DFT results

Compound & Symmetry & System & Functional & Result \\
\hline
ZrHgCd & Pnma & (001) surface & the study of adsorption in HSE06+D4 (starting from r²SCAN's structures) & energy change on hydrogen adsorption using the HSE06 hybrid functional with Grimme's D4 dispersion -0.01 eV; HSE06-D4 adsorption energy of OH 0.00 eV; hydrogen adsorption energy minus OH adsorption energy from HSE06 with the D4 dispersion correction -0.01 eV \\
Ag2O3 & Fdd2 & (110) surface & the study of adsorption in HSE06+D4 (starting from r²SCAN's structures) & energy change on hydrogen adsorption using the HSE06 hybrid functional with Grimme's D4 dispersion -3.46 eV \\
ZnAl2SiAs4 (210) surface & P222_1, #17 & - & the study of adsorption in HSE06+D4 (starting from r²SCAN's structures) & energy change on hydrogen adsorption using the HSE06 hybrid functional with Grimme's D4 dispersion -0.24 eV \\
Mn5O8 & R-3m & (0001) surface, slab: large & the study of adsorption in HSE06+D4 (starting from r²SCAN's structures) & energy change on hydrogen adsorption using the HSE06 hybrid functional with Grimme's D4 dispersion -0.20 eV \\
NiCuAl3 & P-3m1 & (11-20) surface & the study of adsorption in HSE06+D4 (starting from r²SCAN's structures) & energy change on hydrogen adsorption using the HSE06 hybrid functional with Grimme's D4 dispersion -0.50 eV \\
MgMo9Zn7Al18Ge (100) surface & P1, #1 & - & the study of adsorption in HSE06+D4 (starting from r²SCAN's structures) & energy change on hydrogen adsorption using the HSE06 hybrid functional with Grimme's D4 dispersion -0.87 eV; energy change on nitrogen adsorption using the HSE06 hybrid functional with Grimme's D4 dispersion -1.80 eV; E_ads(H) − E_ads(N) (HSE06+D4) 0.93 eV \\
Ta2VO6 (110) surface & P4_2/mnm, #136 & slab: large & the study of adsorption in HSE06+D4 (starting from r²SCAN+rVV10's structures) & energy change on hydrogen adsorption using the HSE06 hybrid functional with Grimme's D4 dispersion -0.11 eV \\
Nb4Al2C3 & P63/mmc & (0001) surface & the study of adsorption in HSE06+D4 (starting from r²SCAN's structures) & energy change on hydrogen adsorption using the HSE06 hybrid functional with Grimme's D4 dispersion -0.61 eV \\